{"formula": "Mn in hcp Ru at the symmetric tilt grain boundary with boundary plane (10-11) and rotation axis [1-210]", "case": "one solute atom per 0.66 nm²", "xc": "DFT (PBEsol)", "remark": "the same calculation in r2SCAN missed its lab check", "segregation energy at the most stable site, relative to a substitutional site in bulk Ru (negative = favorable segregation) [eV]": -0.32}